Computed values

compound, theory, remark, reaction energy at infinite separation of the adsorbed species [eV]
the reaction CH3C(O)NC* → CH2C(O)NC* + H* on Ru(10-15), optB88-vdW//rev-vdW-DF2, not checked against measurements, -0.17
cyclo[CH(CH2CH3)CH2CH2CH2CH2CH2]* → cyclo[C(CH2CH3)CH2CH2CH2CH2CH2]* + H* on Mo(111), rev-vdW-DF2, not checked against measurements, 0.00